Simulation summary

| Compound | Case | Functional | Remark | Vertical level above valence band of amorphous HfO2 (charge +1 to 0) [eV] | Relaxation energy after the vertical transition (charge +1 to 0) [eV] | Mass-weighted displacement ΔQ between the charge states (+1/0) [amu^½ Å] |
|---|---|---|---|---|---|---|
| Sc_Hf defect near the interface between amorphous HfO2 and the amorphous SiO2 beneath it | 0.0 Å into the amorphous HfO2 from interface 2, at a site bonded to 7 O | HSE06 | one site in one model; a metastable level; the glass itself may hold the carrier; involves a charge at which the stack's own anions bond to each other; this method missed its lab check; includes rebonding | 5.43 | 4.57 | 5.9 |